{"compound": "TaZrHf2S8", "space_group": "#10", "system": "Nb(Hf) (site 1 of 2), site fraction 1/4", "method": "rev-vdW-DF2", "electronic DOS in a window of about ±0.4 eV centered on the Fermi energy [states/eV per atom]": 0.372}
{"compound": "Sc2CoAl8", "space_group": "P4/mmm", "system": "Nb substituting for Sc, 1 in 8", "method": "DFT-r2SCAN", "electronic DOS in a window of about ±0.4 eV centered on the Fermi energy [states/eV per atom]": 0.313}
{"compound": "Rh6CaAs4", "space_group": "#187", "system": "Si(As) (9-fold site), site fraction 1/12", "method": "DFT-PBEsol", "electronic DOS in a window of about ±0.4 eV centered on the Fermi energy [states/eV per atom]": 0.456}
{"compound": "SnCu2MgSe4", "space_group": "#111", "system": "I(Se), with 12.5% iodine", "method": "optPBE-vdW", "electronic DOS in a window of about ±0.4 eV centered on the Fermi energy [states/eV per atom]": 0.197}
{"compound": "Rh7Mo", "space_group": "#225", "system": "neutral V(Rh) (next to 12 Rh), supercell of 32 atoms", "method": "DFT-PBEsol", "electronic DOS in a window of about ±0.4 eV centered on the Fermi energy [states/eV per atom]": 1.134}
{"compound": "γ-titanium monoaluminide", "space_group": "#123", "method": "r2SCAN+rVV10", "electronic DOS in a window of about ±0.4 eV centered on the Fermi energy [states/eV per atom]": 0.803}
{"compound": "Rh3Ir3Sc2B4", "space_group": "#10", "system": "Co(Rh) (site 1 of 3), site fraction 1/6", "method": "BEEF-vdW", "electronic DOS in a window of about ±0.4 eV centered on the Fermi energy [states/eV per atom]": 0.426}
{"compound": "Sn4Cu3MgCa2", "space_group": "#21", "method": "optPBE-vdW", "electronic DOS in a window of about ±0.4 eV centered on the Fermi energy [states/eV per atom]": 0.372}
{"compound": "Al5Ru8Ti3", "space_group": "#107", "system": "neutral V(Al) (site 5 of 5), supercell of 32 atoms", "method": "DFT-r2SCAN", "electronic DOS in a window of about ±0.4 eV centered on the Fermi energy [states/eV per atom]": 0.746}
{"compound": "WV", "space_group": "#227", "system": "neutral C(i), supercell of 32 atoms", "method": "HISS", "electronic DOS in a window of about ±0.4 eV centered on the Fermi energy [states/eV per atom]": 0.659}
{"compound": "La3In3Ga", "space_group": "P-1", "system": "neutral In-on-Ga antisite, 28-atom cell", "method": "DFT-r2SCAN", "electronic DOS in a window of about ±0.4 eV centered on the Fermi energy [states/eV per atom]": 0.782}
{"compound": "Al7Ag5Sr", "space_group": "#8", "method": "BEEF-vdW", "electronic DOS in a window of about ±0.4 eV centered on the Fermi energy [states/eV per atom]": 0.261}
{"compound": "In2AuPd5", "space_group": "#139", "system": "neutral V(Pd) (next to 2 Au, 4 In and 6 Pd), supercell of 32 atoms", "method": "DFT-r2SCAN", "electronic DOS in a window of about ±0.4 eV centered on the Fermi energy [states/eV per atom]": 0.429}
{"compound": "Ru4Ca3Ge4", "space_group": "#217", "system": "neutral V(Ru), supercell of 44 atoms", "method": "DFT-HSE06", "electronic DOS in a window of about ±0.4 eV centered on the Fermi energy [states/eV per atom]": 0.357}
{"compound": "Ag3Sr5", "space_group": "#69", "system": "neutral Sr(i), supercell of 32 atoms", "method": "r2SCAN+D3(BJ)", "electronic DOS in a window of about ±0.4 eV centered on the Fermi energy [states/eV per atom]": 0.707}
{"compound": "Sn2AlY", "space_group": "#123", "system": "neutral Y(Al), supercell of 32 atoms", "method": "DFT-PBEsol", "electronic DOS in a window of about ±0.4 eV centered on the Fermi energy [states/eV per atom]": 0.477}
{"compound": "Zr15C10N2O3", "space_group": "Cm", "system": "close pair", "method": "DFT-r2SCAN", "electronic DOS in a window of about ±0.4 eV centered on the Fermi energy [states/eV per atom]": 0.280}
{"compound": "Sc3SiS2", "space_group": "#71", "system": "neutral H(i), supercell of 30 atoms", "method": "LAK", "electronic DOS in a window of about ±0.4 eV centered on the Fermi energy [states/eV per atom]": 0.308}
{"compound": "Co2Rh3La2B4", "space_group": "#69", "system": "neutral V(La), supercell of 33 atoms", "method": "r2SCAN+rVV10", "electronic DOS in a window of about ±0.4 eV centered on the Fermi energy [states/eV per atom]": 0.284}
{"compound": "Ba3Zn3Ga", "space_group": "P-1", "system": "Sr substituting for Ba (7-fold site), 1 in 12", "method": "DFT-PBEsol", "electronic DOS in a window of about ±0.4 eV centered on the Fermi energy [states/eV per atom]": 0.818}
{"compound": "RuCs2Cl5Br", "space_group": "#107", "system": "neutral V(Br), supercell of 36 atoms", "method": "DFT (LDA)", "electronic DOS in a window of about ±0.4 eV centered on the Fermi energy [states/eV per atom]": 0.537, "spin polarization P close to the Fermi level [%]": -70.95, "cell spin magnetic moment [μB]": 6.968, "highest spin moment of any atom [μB]": 1.270}
{"compound": "dinickel boride (Ni2B)", "space_group": "#140", "system": "Hf(Ni), site fraction 1/16", "method": "DFT-HSE06", "electronic DOS in a window of about ±0.4 eV centered on the Fermi energy [states/eV per atom]": 0.293}
{"compound": "WV8", "space_group": "#139", "system": "Nb(V) (14-fold site), site fraction 1/24", "method": "DFT-r2SCAN", "electronic DOS in a window of about ±0.4 eV centered on the Fermi energy [states/eV per atom]": 1.407}
{"compound": "GaZn3YLa3", "space_group": "#160", "method": "DFT-PBEsol", "electronic DOS in a window of about ±0.4 eV centered on the Fermi energy [states/eV per atom]": 0.902, "Voigt–Reuss–Hill shear modulus [GPa]": 28.75, "Young's modulus (Voigt–Reuss–Hill average) [GPa]": 73.67, "highest Γ-point phonon frequency of the simulation cell [cm^-1]": 137.0, "enthalpy of mixing ΔH_mix from the R-3m end members La4Zn3Ga and Y4Zn3Ga [meV per atom]": 13.32, "VRH Poisson's ratio": 0.281}